Calculated properties

Within r2SCAN+rVV10, the (010) Ba$_{2}$BiInS$_{5}$ surface in Cmc2$_{1}$ is found to have a surface formation energy of 0.61 J/m².
Within DFT (r2SCAN), the (11$\bar{2}$3) AcB$_{2}$C surface in R$\bar{3}$m is found to have a surface formation energy of 1.05 J/m².
Within r2SCAN+rVV10, the (110) Cd$_{3}$BeTe$_{4}$ surface in I$\bar{4}$2m is found to have a surface formation energy of 0.41 J/m².
The (001) surface of MgPt4P in P4/mmm was studied in DFT (r2SCAN), where its surface formation energy equals 0.13 J/m².
the (130) Sr$_{10}$Ca$_{2}$Ga$_{4}$Al$_{10}$O$_{32}$Te surface in I$\bar{4}$ was studied in DFT (r2SCAN) (remark: may be polar), where its surface formation energy equals 1.09 J/m².
the (112) Ba$_{4}$Bi$_{2}$Te surface in I$\bar{4}$2d was studied in r2SCAN+rVV10, where its surface formation energy equals 0.59 J/m².
the (10$\bar{1}$) Pb$_{6}$Y$_{2}$HfSn$_{2}$Te$_{13}$ surface in P$\bar{1}$ was studied in r2SCAN+rVV10, where its surface formation energy equals 0.40 J/m².
the (130) SrRhSn$_{4}$ surface in Cmcm was studied in DFT (r2SCAN), where its surface formation energy equals 0.58 J/m².